{"compound": "the gas-phase reaction SiH3 → SiH2 + H", "method": "PBE0-D3(BJ)", "bond dissociation enthalpy (BDE) at 298 K [kJ mol⁻¹]": 300.6, "ΔS(298 K, 1 bar) for the reaction [J/(mol K)]": 105}
{"compound": "the gas-phase protolysis Al(CH3)2Cl + HI → Al(CH3)ClI + CH4", "method": "transition-state theory with Eckart tunneling on PBE0-D3(BJ)//ωB97X-D3(BJ)", "remark": "the same calculation in ωB97M-V missed its lab check on rates", "log₁₀ of the second-order rate constant (cm³ molecule⁻¹ s⁻¹) in the infinite-pressure limit at 100 °C": -13.6, "log₁₀ of the second-order rate constant (cm³ molecule⁻¹ s⁻¹) in the infinite-pressure limit at 200 °C": -13.5, "log₁₀ of the second-order rate constant (cm³ molecule⁻¹ s⁻¹) in the infinite-pressure limit at 300 °C": -13.4, "log₁₀ of the second-order rate constant (cm³ molecule⁻¹ s⁻¹) in the infinite-pressure limit at 400 °C": -13.3}
{"compound": "the gas-phase dissociation SeH(SH) → SeH + SH", "method": "ωB97M-V//ωB97X-D3(BJ)", "remark": "not checked against measurements", "D_0 [eV]": 2.32}
{"compound": "ZrSi", "space_group": "Cmcm", "system": "ideal stoichiometry", "method": "RPBE + transition-state theory with r²SCAN vibrations", "remark": "the same calculation in r2SCAN missed its lab check on diffusion in compounds; a lower path may exist", "E_a(D_f.u., ∥ b, 300 °C) for net transport of whole formula units, non-tracer [eV]": 6.35, "log10 D_b of whole formula units (D_b in cm²/s, net transport along b, not tracer) at 100 °C": -84.4, "log10 D_b of whole formula units (D_b in cm²/s, net transport along b, not tracer) at 300 °C": -54.5, "log10 D_b of whole formula units (D_b in cm²/s, net transport along b, not tracer) at 400 °C": -46.2}
{"compound": "MoSi2", "space_group": "I4/mmm", "system": "off-center N on Mo's site", "method": "LAK + defect scattering theory", "remark": "not checked against measurements; only the initial slope, as a whole at.% may add far less", "orientationally averaged specific residual resistivity (dilute limit) [μΩ cm per at.%]": 133}
{"compound": "gas-phase reaction Hacac → CH3C(O)CHC(CH2)OH + H", "system": "Hacac: acetylacetone (enol)", "method": "a collision-limit estimate on CCSD(T)//PBE0-D3(BJ) with Lindemann falloff", "remark": "not checked against measurements", "log10 of an upper bound on the rate constant in s⁻¹ at 300 °C, in 100 Pa of N2": -18.5}
{"compound": "amorphous indium zinc oxide with an atomic In:Zn ratio of 2:1", "system": "In atom (bonded to 5 O; 3.46 Å from the defect) at interstitial H (charge +1; as a hydroxyl; nearest metals Zn at 2.7 Å, In at 2.7 Å, In at 2.9 Å, Zn at 3.0 Å and In at 3.2 Å)", "method": "r²SCAN", "remark": "such values missed their lab check, which had only other elements; a learned potential made the glass", "¹¹⁵In nuclear quadrupole coupling constant (C_Q) [MHz]": 221, "asymmetry parameter of the nuclear quadrupole interaction": 0.64}
{"compound": "one Cr adatom on unsupported monolayer 1H-MoS2 with both S sites of one vertical column occupied by O", "method": "r²SCAN+rVV10", "remark": "this method missed its lab check", "E_b at the lowest-energy site, relative to the free atom (positive = bound) [eV]": 1.52, "formation energy at the most stable site, referenced to bulk Cr [eV]": 2.23, "lowest-energy-site energy with respect to an adatom on the pristine monolayer [eV]": -0.15}
{"compound": "5-atom nickel nucleus on α-cristobalite SiO2(101) bearing 4.9 single (non-geminal) silanols per nm²", "system": "lowest in energy among the heaped or upright isomers", "method": "r²SCAN+rVV10", "shortest Ni-Ni bond length in the cluster [angstrom]": 2.22, "distance to the nearest surface O atom [angstrom]": 2.01, "Bader charge transfer from the cluster to the support (positive when the cluster loses electrons) [e]": 0.10, "net Hirshfeld spin moment of the cluster [μ_B]": 4.0, "E_adh (vs. isolated cluster at its as-adsorbed geometry, positive if bound) [eV]": 2.35}
{"compound": "h-BN", "system": "point defect Nb_B", "method": "G0W0@r²SCAN + r²SCAN+rVV10 relaxation energies", "remark": "less sure for a partly filled d or f shell; an unsure finite-size correction; the host's gap may be too narrow; not converged with the cell's size; not checked against measurements", "ε(2+/1+) − E_v [eV]": 1.72}
{"compound": "Pca2₁ HfO2 with 6.25% Y on cation sites and 3.12% F on anion sites", "system": "zero stress, one Hf30Y2O62F2 SQS supercell, best unconstrained minimum-energy path found for switching 32 f.u.", "method": "r²SCAN", "remark": "not checked against measurements", "energy barrier to polarisation reversal, ΔE_b [meV per formula unit]": 53.6}
{"compound": "self-trapped holes (a peroxide at charge +2) in amorphous In-Ga oxide (In:Ga = 1:1)", "system": "on atoms within a few Å of an O site at the top of the valence band, originally bonded to Ga at 1.82 Å, Ga at 1.88 Å, In at 2.26 Å", "method": "HSE06", "remark": "a learned potential made the glass; not checked against measurements, and a related check on crystals missed; a single hole may be bound too weakly; one site in one model", "E_c − ε(2+/1+) [eV]": 1.62, "E_c − ε(1+/0) [eV]": 2.13, "ε(2+/1+) − E_v [eV]": 1.18, "ε(1+/0) − E_v [eV]": 0.67}
{"compound": "amorphous multicomponent oxide with In, Ga and Zn cations in a mole ratio of 1:3:2", "system": "O atom (bonded to 3 Ga and 1 Zn; 2.87 Å from the defect) at an O vacancy (charge 0; the missing O was bonded to 1 In, 1 Ga and 1 Zn; nearest metals Ga at 1.4 Å, Zn at 1.6 Å, In at 2.4 Å, Ga at 3.1 Å and In at 3.4 Å)", "method": "r²SCAN", "remark": "not checked against measurements; a learned potential made the glass; with the core hole its sign may differ", "initial-state O 1s core-level binding energy shift relative to the O average in the defect-free film [eV]": 0.36, "O 1s binding energy shift in the initial-state approximation, relative to the same atom without the defect [eV]": -0.04}
{"compound": "am-InGaZnO4", "system": "O atom (bonded to 1 In and 2 Ga; 2.78 Å from the defect) at an O vacancy (charge 0; the missing O was bonded to 1 Ga and 3 Zn; nearest metals Ga at 1.5 Å, Zn at 1.5 Å, Zn at 2.6 Å, Zn at 2.7 Å and Ga at 3.6 Å)", "method": "r²SCAN", "remark": "not checked against measurements; a learned potential made the glass; with the core hole its sign may differ", "initial-state O 1s core-level binding energy shift relative to the O average in the defect-free film [eV]": -0.08, "O 1s binding energy shift in the initial-state approximation, relative to the same atom without the defect [eV]": -0.17}
{"compound": "gas-phase reaction Ti(OtBu)4 + H2O → Ti(OH)(OtBu)3 + tBuOH", "method": "r²SCAN-D4//PBE0-D3(BJ)", "remark": "not checked against measurements", "ΔH(298 K) of reaction [kJ mol⁻¹]": 17.7}
{"compound": "the gas-phase reaction TiCl3(NHEt) → TiHCl3 + HN=CHMe", "method": "ωB97M(2)//PBE0-D3(BJ)", "remark": "not checked against measurements", "ΔH(298 K) of reaction [kJ mol⁻¹]": 226.7}